Formula, Symmetry, System, Theory, Remark, Result
Fe2Co13, P-1, "(02-3) surface, ending in Fe2Co13 over Fe2Co13", r²SCAN, -, direction-averaged surface stress (tensile positive) 2.7 N/m
Heusler Pd2SnTi, -, "(1 0 0) slab, terminated by a half-occupied layer of Pd, with TiSn beneath", r²SCAN, -, work function 4.43 eV
C10H8CdCl2N2, Pban, "(010) surface, ending in 2 H over 2 H and Cl", r2SCAN+rVV10, -, calculated surface bandgap Eg 2.72 eV
MgSSeZn, "R3m, no. 160", "neutral v_Se defect, Se-rich", r²SCAN, -, E_form 4.11 eV
AlTi4N3, P63/mmc, "(10-11) surface, ending in AlTi over N", r²SCAN, -, work function 4.26 eV
Cu2HfSTe2, "C2/m, no. 12", "Co_Hf defect, at the chemical potential limit most favorable to the defect", r2SCAN with HSE06 band edges, further charges may be stable, midgap formation energy 1.23 eV
AlGeNaSe3, "P21/m, no. 11", -, r2SCAN+rVV10, -, layer thickness between outermost atomic planes 9.45 Å; bulk interlayer spacing 10.58 Å; distance of closest approach between atoms of different layers 2.94 Å
C10H12MnN2O6, "C2/c, no. 15", "(1 0 0) slab, terminated by a half-occupied layer of H, with H beneath", r2SCAN+rVV10, -, outward displacement of the outermost H atoms relative to the slab centre -0.01 Å